Computed values

r2SCAN predicts that a neutral vacancy on the K sublattice in potassium tetrafluorobromate(III) (No. 140) (24-atom host supercell) has an average outward displacement of the defect's nearest neighbors of 0.100 angstrom and a largest atomic shift in the host crystal of 0.115 angstrom. r2SCAN gives a neutral vacancy on the Pd sublattice in PdHf2 (No. 227) (24-atom host supercell) an average outward displacement of the defect's nearest neighbors of -0.189 angstrom and a largest atomic shift in the host crystal of 0.262 angstrom. r2SCAN predicts that a neutral Bi antisite on the Ga site in BiGaCo2Nb2 (No. 122) (24-atom host supercell) has an average outward displacement of the defect's nearest neighbors of 0.090 angstrom and a largest atomic shift in the host crystal of 0.111 angstrom. r2SCAN+rVV10 gives a neutral S antisite on the Te site (site 1 of 7) in ordered WS0.25Te1.75 (No. 156) (36-atom host supercell) an average outward displacement of the defect's nearest neighbors of -0.114 angstrom and a largest atomic shift in the host crystal of 0.117 angstrom. HSE06 gives a neutral O vacancy (2-fold site) in Sb3O4Cl (P2/c) (32-atom cell) an average outward displacement of the defect's nearest neighbors of -0.185 angstrom and a largest atomic shift in the host crystal of 0.327 angstrom. PBEsol predicts that a neutral Ir vacancy in MnIrCoAl (F-43m) (32-atom cell) has an average outward displacement of the defect's nearest neighbors of -0.150 angstrom and a largest atomic shift in the host crystal of 0.190 angstrom. r2SCAN gives a neutral vacancy on the Se sublattice in Au2KPSe4 (No. 23) (32-atom host supercell) an average outward displacement of the defect's nearest neighbors of -0.387 angstrom and a largest atomic shift in the host crystal of 0.878 angstrom. r2SCAN gives a neutral vacancy on the Ge sublattice in ordered Sn0.125Ge0.25Si0.625 (No. 121) (32-atom host supercell) an average outward displacement of the defect's nearest neighbors of -0.160 angstrom and a largest atomic shift in the host crystal of 0.186 angstrom.